Calculations on TaAs in P-6m2 (+1.5% biaxial strain in the (0001) plane) with rSCAN yield an atomic volume of 17.7 Å³ per atom.